[r2SCANh] BaBi2O6 (P-31m): formation energy from the elements = -1.5 eV per atom
[r2SCAN meta-GGA] yttrium zinc germanide YZnGe (No. 194): formation energy from the elements = -0.8 eV per atom
[r2SCAN+U] radium chromium niobium oxide Ra2CrNbO6 (No. 194): formation energy from the elements = -3.0 eV per atom
[r2SCAN+U] NaCuO2 (sodium cuprate(III)) (No. 12): formation energy from the elements = -1.1 eV per atom
[r2SCAN meta-GGA] Pt5Cu2Sn (P4/mmm): formation energy from the elements = -0.2 eV per atom
[r2SCAN meta-GGA] βII-lithium orthovanadate: formation energy from the elements = -2.6 eV per atom
[r2SCAN+rVV10] Y-Ni-Zn compound Y3Ni2Zn9 (No. 71): formation energy from the elements = -0.4 eV per atom
[r2SCAN meta-GGA] Ta-Nb compound TaNb (No. 221): formation energy from the elements = 0.0 eV per atom
[r2SCAN+rVV10] stannite-type copper magnesium tin sulfide: formation energy from the elements = -0.7 eV per atom
[r2SCANh] ZrSb12O20 (No. 197): formation energy from the elements = -1.5 eV per atom
[r2SCAN meta-GGA] MgAs2O6 (No. 162): formation energy from the elements = -1.8 eV per atom
[r2SCAN+rVV10] holmium indium oxide HoInO3 (No. 185): formation energy from the elements = -2.9 eV per atom
[HSE06+D3] As2Se2S (No. 12): formation energy from the elements = -0.1 eV per atom
[r2SCAN+U] nickel titanium oxide NiTi2O5 (No. 15): formation energy from the elements = -2.8 eV per atom
[r2SCAN+rVV10] HgCu2GeTe3S (No. 8): formation energy from the elements = -0.2 eV per atom
[r2SCAN meta-GGA] AgGaSiO4 (R3c): formation energy from the elements = -2.0 eV per atom
[r2SCAN+rVV10] MgCu2SiTe3S (No. 8): formation energy from the elements = -0.4 eV per atom
[rev-vdW-DF2] Ba2PtGa (R3m): formation energy from the elements = -0.7 eV per atom
[r2SCAN meta-GGA] Ga8SbAs7 (No. 216): formation energy from the elements = -0.4 eV per atom
[HSE06 hybrid DFT] Ca2MoO4 (Pbam): formation energy from the elements = -2.6 eV per atom
[r2SCAN meta-GGA] strontium indium phosphide Sr3In2P4 (No. 15): formation energy from the elements = -1.0 eV per atom
[r2SCAN meta-GGA] Mg3GeO5 (P63mc): formation energy from the elements = -2.5 eV per atom
[r2SCAN meta-GGA] chalcopyrite BeSiAs2 (No. 122): formation energy from the elements = -0.3 eV per atom
[r2SCAN meta-GGA] Cr2F5 (C2/c): formation energy from the elements = -2.9 eV per atom